1. InBPSb (P3m1, No. 156): SCAN volume per atom 22 Å3/atom
2. Na<sub>2</sub>MnF<sub>6</sub> (sodium manganese fluoride) (P-31m, No. 162), magnetic moments reversed on every other (11-20) plane: DFT (PBEsol) volume per atom 13 Å3/atom